DFT-r2SCAN run on Sc2Ni2GeTe (112) surface (#122), spin polarisation off (remark: may be polar) finished: surface formation energy = 1.52 J/m²
DFT-PBEsol run on Cs6CdTl6Ge6 (3-2-12) surface (#148) (remark: perhaps lowered by a distortion) finished: surface formation energy = 0.23 J/m²
DFT-r2SCAN run on Ca2PdO4 (110) surface (#55) finished: surface formation energy = 1.25 J/m²
DFT-r2SCAN run on LiRuAlH6 (0001) surface (#146) finished: surface formation energy = 0.11 J/m²
DFT-r2SCAN run on HgBe3Te4 (110) surface (#121) finished: surface formation energy = 0.32 J/m²
DFT-PBEsol run on Zn4B6O13 (I-43m), (321) surface (remark: may be polar) finished: surface formation energy = 1.42 J/m²
DFT-r2SCAN run on Hf3C2N (131) surface (#12) finished: surface formation energy = 1.77 J/m²
r2SCAN+rVV10 run on NiPtS2Br2 (10-16) surface (#164) finished: surface formation energy = 0.79 J/m²